DFT results

An O atom (bonded to 2 In and 2 Zn; 2.65 Å from the defect) at interstitial H (charge -1; as H on metal; nearest metals Zn at 1.5 Å, In at 2.2 Å, Zn at 2.5 Å, In at 2.6 Å and Zn at 2.8 Å) in amorphous indium zinc oxide with an atomic In:Zn ratio of 1:2 was studied in r2SCAN (remark: such values missed their lab check; a learned potential made the glass; usually not the lowest form at this charge; includes a lasting rearrangement of the glass), where its C_Q (e²qQ/h) of ¹⁷O equals -3.75 MHz and its electric field gradient asymmetry parameter equals 0.62. Within rev-vdW-DF2, inward diffusion of O at the Pt(111) surface (2.1 O atoms/nm², from its most stable site on the surface to that up to 2.15 Å deep) is found to have a ZPE-uncorrected overall barrier of 3.39 eV, a ZPE-corrected barrier minus uncorrected barrier of -0.02 eV and a rate prefactor ν at 300 °C of 6.9e+12 s⁻¹. The reaction AsCl3(g) → AsCl2* + Cl* (dissociative adsorption) at two bonded surface atoms (bare Si and bare Si) on otherwise H-covered Si(110) (1.25 nm² cell) was studied in r2SCAN+rVV10 (remark: not checked against measurements), where its adsorption energy of the reactant before it reacts (negative values mean binding) equals -0.54 eV and its overall reaction energy, from the separated reactants to the product equals -3.14 eV. Within r2SCAN, the C$_{\mathrm{Ge}}$–Al$_{\mathrm{Ge}}$ complex in alpha-germanium (at the experimental lattice parameters, charge state -1) is found to have an average Bader charge of 3 Ge atoms 2.6 Å from the defect center of 0.35 e, an average Bader charge of 3 Ge atoms 3.1 Å from the defect center of -0.44 e, an average Bader charge of 5 Ge atoms 4.0 Å from the defect center of -0.02 e, an average Bader charge of 5 Ge atoms 4.3 Å from the defect center of -0.01 e and an average Bader charge of 3 Ge atoms 4.7 Å from the defect center of -0.02 e. Within transition-state theory on optB88-vdW//r2SCAN+rVV10, tetrakis(dimethylamido)hafnium adsorbed on a full inhibitor layer of acetic acid (bound by AcOH → C2H3O2* + H*; 3.2 per nm²) on clean (001) surface of C54-TiSi$_{2}$ (1.57 nm² supercell) (remark: not checked against measurements; the slab has a lower form; with estimated vibrations) is found to have an Arrhenius parameter E$_{a}$ of molecular desorption at 250 °C of 1.02 eV, a log10 k$_{des}$ (k$_{des}$ in s⁻¹) for desorption of the intact molecule at 150 °C of 6.9, a log10 k$_{des}$ (k$_{des}$ in s⁻¹) for desorption of the intact molecule at 250 °C of 9.3 and a log10 k$_{des}$ (k$_{des}$ in s⁻¹) for desorption of the intact molecule at 350 °C of 10.8. (O$_{2}$)_Se defect in isolated 1L 1T-PtSe$_{2}$ was studied in rev-vdW-DF2 (remark: depends on the cell's size; a lower bound, as the guest's own compounds aren't counted; not checked against measurements), where its E^f(q = 0) at the Pt-rich limit, O chemical potential set by gaseous O$_{2}$ equals -1.01 eV and its E^f(q = 0) at the Se-rich limit, O chemical potential set by gaseous O$_{2}$ equals -0.57 eV. A Si atom (bonded to 2 O at 1.66 to 1.70 Å and 3 Mo at 2.63 to 2.80 Å; 3.3 Å from the defect's centre; 2.4 Å into the amorphous SiO2 from the electrode's outer plane) at Cl on O's site (2.0 Å into the amorphous SiO2 from the electrode's outer plane) in a stack of Mo(110)/a-SiO$_{2}$/Mo(110) MIM structure with 1.8 added oxygen atoms per nm² was studied in r2SCAN ΔSCF (remark: atoms' shifts narrowly missed their lab check; one small model of the interface; the stack has a lower, rebuilt form; includes a wider rearrangement of the stack; atoms move off their sites; the oxide's binding energies are probably too high), where its Fermi-level-referenced Si 2p binding energy (calibrated with one measured line) equals 100.62 eV. Within rev-vdW-DF2, a 6-atom Cu cluster on the β-Si$_{3}$N$_{4}$(10-10) surface terminated by 4.5 NH$_{2}$ and 4.5 NH per nm² (without surface reaction) (remark: the same calculation in r2SCAN+rVV10 missed its lab check; may include a change of the surface itself) is found to have an energy of the heaped or upright form less the flat-lying form of -0.18 eV. the reaction Ta(NH3)F5* → Ta(NH2)(HF)F4* on N-terminated ε-TaN(10-11) was studied in r2SCAN+rVV10//rev-vdW-DF2 (remark: the same calculation in rev-vdW-DF2 missed its lab check; the barrier may be far too high, as the path may not begin at the reactant's lowest pose; only an estimate, as no saddle converged), where its E$_{TS}$ − E$_{IS}$, with the adsorbed reactant as initial state equals 2.68 eV. the gas-phase reaction InMe2(OiPr) → InMe2(OH) + propene was studied in CCSD(T)//PBE0-D3(BJ) (remark: not checked against measurements), where its Δ‡H at 298 K (one step) equals 253.3 kJ mol⁻¹. A Si atom (in C5H13O2Si; bonded to 2 O and C, and to 2 O of the surface) of the adsorbed product of the step O-H* + Si(nPr)(OMe)3 → O-Si(nPr)(OMe)2* + MeOH on hydroxylated monoclinic HfO2(-111), with 2.3 terminal OH and 2.3 bridging OH per nm² (coverage 0.76 per nm²) was studied in r2SCAN on r2SCAN+rVV10 geometries (remark: the product may have lower forms), where its atoms-in-molecules (AIM) charge on Si in the ground state equals 3.10 e, its q$_{Bader}$(Si) with the core hole (hole charge included) equals 2.86 e and its adsorbate Bader electron gain in the core-hole state (overstates charge transfer) equals 0.42. Within ωB97M-V/SMD//B3LYP-D4, the intermediate in the aqueous oxidation of the Ge-H bond of Ge(GeH3)F2-H (a cluster model of germanium) by H2O2 (3 further explicit waters, etchant at 1 mol/L, multistep oxidation; at this point: adduct) is found to have a Wiberg bond index of the Ge–H bond to the leaving group of 0.91, an IAO charge on the central Ge atom of 1.08 e, an IAO charge on the leaving H of -0.10 e and a Ge-O WBO (newly formed bond) of 0.60. Within r2SCAN, an In atom (bonded to 6 O; 3.32 Å from the defect) at an O vacancy (charge +2; the missing O was bonded to 3 In and 1 Ga; nearest metals Ga at 2.1 Å, In at 2.5 Å, In at 2.5 Å, In at 2.6 Å and Zn at 2.8 Å) in non-crystalline In–Ga–Zn oxide with [In]:[Ga]:[Zn] = 4:1:1 (remark: not checked against measurements; a learned potential made the glass; without the cell's charged background, about 0.2 eV higher per unit of positive charge; with the core hole its sign may differ) is found to have an initial-state In 1s core-level shift (CLS) from the mean In binding energy in the defect-free film of 0.35 eV and an In 1s binding energy shift without final-state effects, relative to the same atom in the absence of the defect of -0.08 eV. Within harmonic transition-state theory on r2SCAN+rVV10//rev-vdW-DF2, the N(CH$_{3}$)$_{2}$* + O* → CH$_{3}$NCH$_{2}$* + OH* step on the (110) surface of W (remark: the same calculation in rev-vdW-DF2 missed its lab check on barriers) is found to have a log10 k$_{fwd}$ (s⁻¹ per site, unit coverages) at 200 °C of -1.2, a log10 k$_{fwd}$ (s⁻¹ per site, unit coverages) at 300 °C of 1.2, a log10 k$_{fwd}$ (s⁻¹ per site, unit coverages) at 400 °C of 2.9 and a log10 k$_{b}$ (s⁻¹ per site, unit coverages) at 300 °C of 3.3. Within B2GP-PLYP-D3(BJ)//ωB97X-D3(BJ), the gas-phase dissociative ionization e⁻ + RhCp(CO)(OH2) → RhCp(OH2)⁺ + CO + 2 e⁻ (remark: not checked against measurements) is found to have a thermochemical reaction threshold ΔE(0 K) of 8.19 eV. Ga on Zn's site at the coherent twin boundary on (111) in cubic ZnSe (zinc monoselenide) (No. 216) (twinned by rotation, not reflection, net charge +1) was studied in PBEsol on r2SCAN geometries (remark: not checked against measurements), where its dopant segregation energy at the site closest to the fault plane, taken from the side of the polar fault with the lower dopant energy, negative values meaning segregation is favored equals 0.005 eV and its minimum segregation energy over sites near the planar fault, for the side of the polar fault on which the defect has the lower energy, negative if bound to the fault equals -0.003 eV. hexagonal GaN (gallium mononitride) (No. 186) (wurtzite, (0001)[1-100] shear at a fixed hydrostatic pressure of 8 GPa, other stress components relaxed, stress and strain relative to the hydrostatic state) was studied in r2SCAN, where its smallest gallium–nitrogen separation at maximum stress between atoms that were neighbours at zero strain equals 1.89 Å and its maximum Ga–N bond length at peak stress (bonds as defined in the unstrained crystal) equals 2.03 Å. Interstitial Li in cubic BAs (F-43m) (charge +1) was studied in HSE06, where its radial distance R of the 4 nearest B atoms from Li equals 2.11 Å, its Li–B bond-stretching force constant (4 nearest B neighbours) equals 3.1 eV/Å², its radial distance R of the 6 nearest As atoms from Li equals 2.44 Å and its Li–As bond-stretching force constant (6 nearest As neighbours) equals 2.8 eV/Å². Within optB88-vdW//rev-vdW-DF2, CH₂C(O)CCHCHC(ads) → CHC(O)CCHCHC(ads) + H(ads) on the Rh(211) surface (remark: not checked against measurements) is found to have a reaction energy with each species adsorbed separately of 0.13 eV. A Si$_{\mathrm{i}}$ center in cubic C (carbon) (No. 227) (defect conc. 1E20/cm³, zero charge, 2 unpaired e⁻) was studied in HSE06 (partly with r2SCAN force constants) + T-matrix and Boltzmann transport (remark: the same calculation in r2SCAN missed its lab check; leaves out scattering by the defect's spin or reorientation; from a small supercell, whose images affect the defect strongly), where its lattice thermal conductivity at 300 K with a boundary scattering length of 20 nm equals 58.0 W/m·K, its lattice thermal conductivity at 300 K with a boundary scattering length of 100 nm equals 140 W/m·K and its lattice thermal conductivity at 300 K with a boundary scattering length of 1000 nm equals 264 W/m·K. Within rev-vdW-DF2, HCO adsorbed on Mo/Si-terminated tetragonal MoSi2(110) is found to have a shortest interfacial C–Si bond, adsorbate C to surface Si of 1.87 Å, a shortest interfacial C–Mo bond, adsorbate C to surface Mo of 2.17 Å, a shortest interfacial O–Si bond, adsorbate O to surface Si of 1.84 Å, a shortest interfacial O–Mo bond, adsorbate O to surface Mo of 2.19 Å, an internal C-H bond length of the adsorbate of 1.10 Å and an internal C-O bond length of the adsorbate of 1.41 Å. Within r2SCAN with semicore states, a Ga atom (bonded to 4 O at 1.81 to 1.95 Å) in amorphous InGaZnO4 of low density (5.24 g/cm³) (defect-free, quenched sample 6) (remark: such values missed their lab check; a learned potential made the glass) is found to have a ⁷¹Ga QCC (C_Q) of 25.8 MHz. Within PBEsol, a Ge$_{\mathrm{Co}}$ center in hcp cobalt metal (remark: the same calculation in RPBE missed its lab check) is found to have a P$_{min}$, lowest principal value of the elastic dipole tensor P$_{ij}$ (P > 0 for expansion) of 2.6 eV, a middle principal value of the elastic dipole tensor P$_{ij}$ (positive = expands the crystal) of 2.6 eV and a largest principal value of the elastic dipole tensor (positive for lattice expansion) of 3.1 eV. P on Si's site next to interstitial H in alpha-quartz SiO2 (P3221) (charge 0, C1 symmetry, local vibrational mode: the highest of 6, mainly a stretch of P-H) was studied in HSE06 at r2SCAN's lattice, where its wave number within the harmonic approximation equals 2467 cm⁻¹. Within r2SCAN, V_O defect in the interface region of HfO$_{2}$ on Si(001) (6.5 Å into the amorphous HfO2 from interface 1, the upper (001) face of Si against HfO2, at a site bonded to 3 Hf, Fermi level at the VBM of Si, against O2 molecules) (remark: one site in one model; a lower structure may be missing; not checked against measurements) is found to have a defect formation energy in charge state +2 of 4.45 eV. Within HSE06//r2SCAN+rVV10, the reaction NH2(surface) + HCl(g) → Cl(surface) + NH3(g) on AlN(10-10), with one NH2 on each top Al and one H on each top N, after replacing 2.2 NH2 per nm² by Cl (0.93 nm² surface cell) (remark: not checked against measurements) is found to have a mean energy of reaction for building up this coverage from zero of -1.04 eV and a mean ΔE$_{rxn}$ from 1.1 nm⁻² up to this coverage of -1.04 eV. Within HSE06 on r2SCAN+rVV10 geometries, an isolated slab with 8 metal-atom layers built from bulk ferroelectric Pca21 ZrO$_{2}$ in the (101) orientation (polar axis along c, under -1.5% biaxial strain, 1 OH⁻ adsorbed on the positive surface and 1 H⁺ on the negative surface per 36 Å² cell) (remark: not checked against measurements) is found to have a surface formation energy (mean of both faces, relative to the equally strained crystal and free H2O at 0 K) of 1.1 J/m², an energy relative to the bulk monoclinic (P21/c) phase without strain and free H2O at 0 K of 388.7 meV per cation and an excess energy of the equally strained parent bulk over the zero-strain bulk monoclinic polymorph (P21/c) of 78.8 meV per cation. the gas-phase formation of SiCl$_{3}$NHC(CH$_{3}$)$_{3}$ and HCl from SiCl$_{4}$ and (CH$_{3}$)$_{3}$CNH$_{2}$ by protonolysis was studied in transition-state theory with Eckart tunneling on ωB97M-V//ωB97X-D3(BJ) (remark: this method missed its lab check on rates), where its log₁₀[k$_{∞}$(100 °C)/(cm³ molec⁻¹ s⁻¹)] equals -22.6, its log₁₀[k$_{∞}$(200 °C)/(cm³ molec⁻¹ s⁻¹)] equals -21.0, its log₁₀[k$_{∞}$(300 °C)/(cm³ molec⁻¹ s⁻¹)] equals -20.0 and its log₁₀[k$_{∞}$(400 °C)/(cm³ molec⁻¹ s⁻¹)] equals -19.3. the loss of I⁻ from GeBr$_{2}$I$_{2}$ on gas-phase electron attachment to leave neutral GeBr$_{2}$I was studied in B2GP-PLYP-D3(BJ)//ωB97X-D3(BJ) (remark: not checked against measurements), where its thermochemical reaction threshold ΔE(0 K) equals -0.51 eV. Within r2SCAN-D4//ωB97X-D3(BJ), gaseous Zr(NEtMe)3 (name: tris(ethylmethylamido)zirconium) (remark: not checked against measurements; more diffuse functions might bind the anion more) is found to have an electron affinity E(optimized neutral) − E(optimized anion) of 0.08 eV and a vertical detachment energy (VDE) of the anion of 0.08 eV. The initial uptake of dicarbonyl(methylcyclopentadienyl)(nitrosyl)molybdenum with no inhibitor on clean Mo(110) surface versus an a-TiO$_{2}$ surface with 4.1 OH groups per nm² (partial pressure of the precursor: 10 Pa) was studied in transition-state theory on r2SCAN+rVV10 (no better than guessing on published processes) (remark: this method missed its lab check on sticking probabilities; first steps on ideal surfaces, not a film's selectivity; one patch of a glass that a learned potential made; this approach missed its lab check on selectivity; uptake on Mo(110) may be too high), where its log10(R_Mo(110)/R_TiO$_{2}$) for uptake at 150 °C equals 8.4, its log10(R_Mo(110)/R_TiO$_{2}$) for uptake at 250 °C equals 7.0 and its log10(R_Mo(110)/R_TiO$_{2}$) for uptake at 350 °C equals 6.3. The reaction Ru(EtCp)2 → C14H17Ru* + H* (by C-H scission; Ru(EtCp)2 = bis(ethylcyclopentadienyl)ruthenium) at a full inhibitor layer of iodoethane (bound by EtI → C2H4* + I* + ½ H2; 2.5 per nm²), less one molecule per cell, on clean (0001) facet of Ru (1.57 nm² supercell) was studied in rev-vdW-DF2//r2SCAN+rVV10 (remark: not checked against measurements), where its TS energy relative to separated reactants equals -0.74 eV, its transition-state energy relative to the adsorbed state equals 0.25 eV, its change in transition-state energy due to the inhibitor (inhibited − uninhibited, most favorable site on each) equals 1.10 eV and its adsorbed-product state energy with respect to the isolated reactants equals -1.53 eV.